Computed values

| Compound | Space group | Theory | Result |
|---|---|---|---|
| tetragonal Al2Fe5W | #139 | DFT-r2SCAN | NN Fe–Al separation 2.54 Å; shortest Fe–Fe bond length 2.54 Å; NN W–Fe separation 2.54 Å |
| MgMnTe4 | P21/c | r2SCAN+rVV10 | shortest Te–Te bond length 2.76 Å; NN Mn–Te separation 2.88 Å; NN Mg–Te separation 2.93 Å |
| tetragonal KPb | #142 | DFT-r2SCAN | shortest Pb–Pb bond length 3.11 Å; NN K–Pb separation 3.72 Å |
| orthorhombic RhSi2Y3 | #62 | DFT-r2SCAN | NN Rh–Si separation 2.50 Å; NN Y–Rh separation 2.83 Å |
| Ba3Mg2In7 | R-3m | DFT-r2SCAN | NN Mg–In separation 3.01 Å; shortest In–In bond length 3.14 Å; NN Ba–In separation 3.69 Å; NN Ba–Mg separation 3.71 Å |
| tetragonal PtRh2Ru | #139 | DFT-r2SCAN | shortest Rh–Rh bond length 2.70 Å; NN Ru–Pt separation 2.70 Å |
| monoclinic Ga2GeSr8 | #12 | DFT-r2SCAN | NN Sr–Ga separation 3.21 Å; NN Sr–Ge separation 3.33 Å |
| monoclinic N2O11Ra2Ti6 | #8 | DFT-r2SCAN | NN Ti–O separation 1.81 Å; NN Ti–N separation 1.91 Å; NN Ra–O separation 2.73 Å |
| tetragonal Al2EuPdPt | #129 | DFT-r2SCAN | NN Pt–Al separation 2.50 Å; NN Pd–Al separation 2.51 Å; NN Eu–Pt separation 3.31 Å |
| tetragonal BaO7Pa2Rb2 | #139 | DFT-r2SCAN | NN Pa–O separation 2.01 Å; NN Rb–O separation 2.82 Å; NN Ba–O separation 2.96 Å |
| orthorhombic AgAu2Cu5 | #55 | DFT-r2SCAN | NN Cu–Au separation 2.60 Å; shortest Cu–Cu bond length 2.61 Å; NN Cu–Ag separation 2.67 Å |
| Cs4CaSn3Se9 | R3 | r2SCAN+rVV10 | NN Sn–Se separation 2.49 Å; NN Ca–Se separation 2.97 Å; NN Cs–Se separation 3.66 Å |